DFT results

## tetragonal Cu4Pt3 (I4/mmm, tetragonal)
SevenNet-0 (machine-learned potential) results
ΔH_f: -0.09 eV/atom

## orthorhombic Cu4AgCa2As3 (C222, orthorhombic), silicon dopant on an arsenic site (4-fold site), on 1 of 9 sublattice sites
PET-OMat-S (machine-learned potential) results
substitution energy E_sub: 0.39 eV